layered hexagonal (held flat) AlN with Ga on 12.5% of the cation sites and La on 12.5% of the cation sites, stress-free, one quasi-random Al36Ga6La6N48 cell; r2SCAN+rVV10; average effective coordination number of N 3.7; mean N bond length 1.945 Å
TiAl [P4/mmm, tetragonal], isolated [100] wire in vacuum, 0.56 nm in diameter,, indexed to the four-atom unit cell, 6 atoms per translational repeat, i.e. Al3Ti3; DFT-r2SCAN (remark: not checked against measurements; magnetic here, unlike the bulk, perhaps spuriously); E − E_bulk per atom at 0 K 1.639 eV/atom; excess energy per unit nominal surface area at 0 K 2.27 J m-2
Re_4/CH3–Si(111) (one CH3 on each top-layer Si atom), most favorable adsorption geometry found, cluster unreacted with the surface; r2SCAN+rVV10 (remark: this method missed its lab check; may include a change of the surface itself); formation energy per metal atom (reference: bulk metal) 4.69 eV; cohesive energy per atom of the adsorbed cluster, including its bonding to the surface, vs. free atoms (positive = bound) 3.27 eV
P-4m2 phase of Si3Ge with zinc substituted for 6.25% of its germanium atoms (7.5×10²⁰ dopants per cm³), chemically ordered alloy, periodic neutral impurities, r2SCAN lattice of the undoped host, spin-orbit coupling neglected; HSE06 on r2SCAN geometries (remark: this method missed its lab check); optical effective mass along c of the undoped host in the rigid-band approximation at the same hole concentration 0.374 m0; hole optical effective mass perpendicular to c from the rigid bands of the pristine host at equal carrier density 0.375 m0
amorphous In-Zn mixed oxide with a molar In-to-Zn ratio of 1:3, Zn atom (bonded to 4 O; 3.07 Å from the defect) at an O vacancy (charge 0; the missing O was bonded to 1 In and 3 Zn; nearest metals Zn at 1.6 Å, Zn at 1.8 Å, Zn at 1.8 Å, In at 2.6 Å and Zn at 3.1 Å); DFT-r2SCAN (remark: such values missed their lab check; a learned potential made the glass; the sign means little, as η is near 1); nuclear quadrupole coupling constant C_Q of ⁶⁷Zn 24.1 MHz; quadrupolar asymmetry parameter η_Q 0.90
Ir(cod)(Cp)* → Ir(cyclo[CCHCHCHCH])(cod)* + H* on Ir(100), cod: 1,5-cyclooctadiene; harmonic transition-state theory on rev-vdW-DF2 (remark: this method missed its lab check on barriers; an adsorbate's ring lies on the surface, and has nearly left its metal); log10(k_rev/s⁻¹) at 300 °C, per site at unit coverages -22.7
BP (F-43m) with Se on 1.56% of the P sites (6.7×10²⁰ cm⁻³), periodic array of neutral dopants, at the undoped r2SCAN lattice, no spin-orbit coupling; LAK on r2SCAN geometries (remark: not checked against measurements); electron Fermi energy (E_F − E_c) from the unperturbed host band structure at the same carrier concentration 0.188 eV; N(E_F) of the undoped host with rigid bands filled to the same electron concentration 5.4e+21 per eV per cm³
t-HfO2:Gd (P42/nmc) with 6.25% Gd on the cation sublattice and 1.56% charge-compensating V_O on the O sublattice, in-plane lattice fixed to the polar phase's (001) plane at 0% biaxial strain, most stable orientation of this phase, one Hf30Gd2O63 special quasirandom structure; r2SCAN+rVV10 (remark: this method missed its lab check; the tetragonal cell is distorted, and is tetragonal only on average); relative energy with respect to the ferroelectric Pca2_1 film 40.0 meV per formula unit
amorphous In-Zn mixed oxide with a molar In-to-Zn ratio of 1:2, metal atom (of those within 4 Å) whose 1s level changes most at an O vacancy (charge +2); LAK ΔSCF on r2SCAN geometries (remark: not checked against measurements; a learned potential made the glass; some sites aren't minima in HSE06; some sites include a lasting rearrangement of the glass); 1-sigma scatter of the In 3d core-electron binding energy shift (ΔCEBE) across 9 sites where the atom concerned is indium 0.19 eV
InP, C_P-Sn_In pair, charge 0, C3v symmetry, local vibrational mode: the 2nd highest of 2, 2-fold degenerate; DFT-r2SCAN; fractional contribution of the defect's carbon atom to the kinetic energy of the mode 0.95
gas-phase reaction Mo(CH3O)Cl3 + CH3OH → Mo(CH3O)2Cl2 + HCl; ωB97X-D3(BJ); length of the new molybdenum–oxygen bond in the first reaction product 1.84 Å; first-product Mayer bond order for the newly created Mo–O bond 1.00; Hirshfeld partial charge on the Mo atom of the first product 0.74 e; length of the new hydrogen–chlorine bond in the second reaction product 1.28 Å; Mayer bond order between the newly bonded H and Cl atoms in the second product 0.99
clean Ge(111)-(2×2) adatom reconstruction, reaction SiF4(g) → SiF3* + F* (dissociative adsorption; SiF3 goes to the Ge rest atom and F to the Ge adatom) at an adatom and the nearest rest atom (bare Ge and bare Ge), surface supercell of 1.66 nm²; HSE06-D3(BJ)//r2SCAN+rVV10 (remark: not checked against measurements); E_ads before reaction (negative = bound) -0.30 eV; E_rxn (product vs. separated reactants) -0.22 eV
single Cl atom inserted into amorphous W64B20N16, averaged over the simulated samples; DFT-r2SCAN (remark: not checked against measurements; a most stable site has a host atom moved to another place, and a lower one may have been missed; a learned potential made the glass); ZPE correction to E_s at the most stable site from Cl2 gas 0.03 eV
C-type Y2O3, Cl_O, charge 0, spin 1/2, about C1 symmetry, nucleus: O with 4 Y at 2.22 to 2.30 Å, 4.24 Å from the atom with the most spin; r2SCAN on HSE06 geometries (remark: in a test radical the isotropic part was over 25% off the all-electron value); Fermi contact hyperfine coupling a_iso of ¹⁷O -12.4 MHz; axial component of the ¹⁷O hyperfine tensor, (A∥ − A_iso)/2 -2.51 MHz
amorphous In-Zn mixed oxide with a molar In-to-Zn ratio of 1:1, In atom (with a share of the trapped electrons; neighbours O at 2.13, 2.14, 2.19 and 2.33 Å; nearest metal In at 2.92 Å; 2.01 Å from the defect) at an O vacancy (charge 0; the missing O was bonded to 4 In; nearest metals In at 1.4 Å, In at 2.0 Å, In at 2.4 Å, In at 2.5 Å and Zn at 3.3 Å); HSE06 ΔSCF on r2SCAN geometries (remark: not checked against measurements; a learned potential made the glass); In 3d core-level binding energy shift relative to the In average in the defect-free film 0.04 eV
monoclinic HfO2 [P21/c], Lu on Hf's site next to interstitial Cu, charge +1, spin 1/2, about C1 symmetry, nucleus: Cu with 4 O at 1.90 to 1.92 Å and 2 Hf at 2.55 Å, part of the defect and with the most spin; r2SCAN on HSE06 geometries (remark: not checked against measurements); ⁶³Cu quadrupole coupling constant C_Q 8.48 MHz
fluorinated wurtzite ZnO(10-10) with 11.9 F per nm², surface F atom (bonded to Zn, and to Al of the adsorbate; 0.1 Å above the adsorbate-free surface's top heavy atom) beside reacted AlCl3 (split into AlCl2 (on F and O) and Cl (on Zn)), at a coverage of 0.75/nm²; HSE06 ΔSCF on r2SCAN+rVV10 geometries (remark: its lab check passed, but had no case like this; the surface is metastable, as it has a lower form; other products may be lower); F 1s binding energy (referenced to the vacuum level of the adsorbate-free surface, calibrated to one measured line) 692.46 eV
O-site F dopant in amorphous InGaZnO (In/Ga/Zn = 4/1/1), oxygen site, original nearest neighbors: Zn 1.96 Å, In 2.09 Å, In 2.14 Å, In 2.20 Å; HSE06 (relaxed in HSE06) (remark: a learned potential made the glass; not checked against measurements; one site in one model); Fermi level, counted upwards from the conduction band minimum, at which the ion takes two electrons and parts into a neutral O vacancy and a distant ion (charge +1) 0.81 eV
amorphous Ga-Zn mixed oxide with a molar Ga-to-Zn ratio of 2:1, Zn atom (with a share of the trapped electrons; neighbours O at 1.98, 2.05 and 2.15 Å; nearest metal Zn at 2.45 Å; 4.13 Å from the defect) at interstitial H (charge -1; as a hydroxyl; nearest metals Zn at 2.3 Å, Ga at 2.4 Å, Ga at 2.5 Å, Zn at 2.6 Å and Ga at 3.3 Å); HSE06 ΔSCF on r2SCAN geometries (remark: not checked against measurements; a learned potential made the glass; it may ionize in a larger cell; metals trap two of the electrons; without the cell's charged background, about 0.2 eV higher per unit of positive charge); Zn 2p core-level binding energy shift relative to the Zn average in the defect-free film -0.55 eV
CH3CH2I(ads) → CH3CHI(ads) + H(ads) on Ru(0001) at a Cl precoverage of 5.9 nm⁻², A = 1.02 nm²; optB88-vdW//rev-vdW-DF2 (remark: not checked against measurements); reaction energy relative to isolated adsorbed species, without coadsorbate interactions 0.40 eV
bare β-Si3N4(0001), C atom (in CH3; bonded to 3 H, and to Si of the surface) of reacted Pt(MeCp)Me3 (split into C9H15Pt (on N and Si) and H (on N)), coverage 0.67 per nm²; r2SCAN ΔSCF on r2SCAN+rVV10 geometries (remark: its lab check passed, but had no case like this; the surface is metastable, as it has a lower form; other products may be lower); C 1s binding energy (referenced to the vacuum level of the adsorbate-free surface, calibrated to one measured line) 289.98 eV
amorphous Ga-Zn mixed oxide with a molar Ga-to-Zn ratio of 1:2, O atom (bonded to 1 Ga and 3 Zn; 3.89 Å from the defect) at an O vacancy (charge 0; the missing O was bonded to 2 Ga and 1 Zn; nearest metals Zn at 1.5 Å, Ga at 1.9 Å, Ga at 2.4 Å, Zn at 3.2 Å and Zn at 3.4 Å); DFT-r2SCAN (remark: not checked against measurements; a learned potential made the glass; with the core hole its sign may differ); initial-state ΔBE(O 1s) vs. the O mean in the defect-free film -0.61 eV; change in the atom's initial-state O 1s binding energy on introducing the defect 0.08 eV
oxidative addition RhCl3(g) + Cl2(g) → RhCl5(g); ωB97M-V//ωB97X-D3(BJ) (remark: this method missed its lab check on transition metals' reaction enthalpies; a ground state's spin is unsure; the path may end in a higher isomer of the product); enthalpy of reaction at 298 K -5.4 kJ/mol; reaction Gibbs energy Δ_rG at 100 °C and 1 bar 46.3 kJ/mol; reaction Gibbs energy Δ_rG at 200 °C and 1 bar 60.0 kJ/mol; reaction Gibbs energy Δ_rG at 300 °C and 1 bar 73.5 kJ/mol; reaction Gibbs energy Δ_rG at 400 °C and 1 bar 86.9 kJ/mol
diffusion of the interstitial B along the coincidence interface of tetragonal WSi2(110) with Ti-terminated TiN(111), matched at 4:9 surface cells, rotated by 0.2°, TiN strained by 1.2% and 0.4%; RPBE (remark: the same calculation in r2SCAN missed its lab check; an idealized interface); migration energy along [-111] 2.32 eV; in-plane hopping barrier perpendicular to [-111] 2.32 eV; excess migration barrier over bulk for the easiest direction 0.93 eV; migration barrier in the easiest direction minus the bulk's, plus the segregation energy -1.18 eV
amorphous InGaZnO4, H atom (neighbours Zn at 1.69 Å (which has 3 O), Zn at 1.77 Å (3 O); nearest O at 2.63 and 2.79 Å) at an O vacancy holding one H (charge 0; as H on metal; the missing O was bonded to 1 Ga and 3 Zn; nearest metals Zn at 1.7 Å, Zn at 1.9 Å, Ga at 2.1 Å, Zn at 2.2 Å and In at 3.4 Å); LAK on r2SCAN geometries (remark: not checked against measurements; a learned potential made the glass; it may ionize in a larger cell; this form is never the stable one in HSE06); isotropic ¹H HFCC 233 MHz; smallest-magnitude principal value of the ¹H hyperfine tensor 229 MHz; ¹H hyperfine coupling tensor principal component (intermediate in magnitude) 232 MHz; ¹H hyperfine interaction along the principal axis of strongest coupling 237 MHz
gas-phase ligand exchange AlH(CH3CH(CH3)O)(CH3) + BH3 → AlH2(CH3CH(CH3)O) + BH2CH3; ωB97M-V//ωB97X-D3(BJ) (remark: not checked against measurements); enthalpy of reaction at 298 K -8.7 kJ/mol; reaction Gibbs energy Δ_rG at 100 °C and 1 bar -16.1 kJ/mol; reaction Gibbs energy Δ_rG at 200 °C and 1 bar -18.8 kJ/mol; reaction Gibbs energy Δ_rG at 300 °C and 1 bar -21.6 kJ/mol; reaction Gibbs energy Δ_rG at 400 °C and 1 bar -24.5 kJ/mol
Nb2N [P-31m, trigonal], vacancy-mediated migration of Hf, replacing niobium, with a niobium-site vacancy as its partner; DFT-r2SCAN (remark: not checked against measurements; activation energies built on it missed their lab check); E_m in the (001) plane 3.14 eV; upper bound on the 3D migration barrier 3.75 eV; peak energy of the highest impurity–vacancy exchange step, measured from the most strongly bound impurity–vacancy pair 3.03 eV
Co [P6_3/mmc, hexagonal], under equibiaxial tensile strain in the (0001) plane, relaxed along the normal; DFT-PBEsol (remark: not checked against measurements); ideal biaxial strength (first maximum of the true stress) 28.1 GPa; biaxial ε_eng at σ_peak 12 %; ideal-strength-to-biaxial-modulus ratio 0.052
Si dangling bond with back-bonds to two Si and one Ge near the interface between the HfO2/SiO2 bilayer and Si0.75Ge0.25(001) pseudomorphic to Si, 0.4 Å into the Si0.75Ge0.25 from interface 1, the upper (001) face of Si0.75Ge0.25 against SiO2, total charge 0, reaction: Si-H + H2O → Si-OH + H2; DFT-r2SCAN (remark: one path at one site in one model; the products have a lower arrangement; not checked against measurements); reaction energy, ΔE 1.48 eV
amorphous Ga-Zn oxide (Ga:Zn = 5:1), Ga atom (neighbours O at 1.88, 1.91, 1.95, 1.96 and 1.98 Å; nearest metal Ga at 2.71 Å), defect-free, quenched sample 3; DFT-r2SCAN (remark: not checked against measurements; a learned potential made the glass); initial-state ΔBE(Ga 1s) vs. the Ga mean in the defect-free film -0.15 eV
wet-etch step in which F⁻(aq) cleaves the Si-Si bond of SiF3-Si(SiH3)(GeH3)2 (cluster model of SiGe), 3 additional explicit water molecules, 1 M etchant, associative mechanism; ωB97M-V/C-PCM//B3LYP-D4 (remark: this method missed its lab check); activation free energy at 25 °C (largest rise from the reactants or any earlier minimum) 49.5 kJ/mol; log10 of the pseudo-first-order Eyring rate constant per bond in s⁻¹ at 25 °C and 1 mol/L etchant 4.1
an extra Y atom in organosilicate glass (SiCOH) with one methyl group to three Si, mean over cells' lowest sites; PBEsol on r2SCAN geometries (remark: not checked against measurements; the glass is a bond-switching model); (+2/+1) level relative to the valence band maximum 1.28 eV; (+1/0) level relative to the valence band maximum 4.37 eV